Computed values

## Bi2In2Te5S [No. 6]
SCAN+rVV10 results
remark: doubtful: the gap is so narrow that the bands may be inverted
harmonic mean of the directional hole effective masses: 0.436 m_e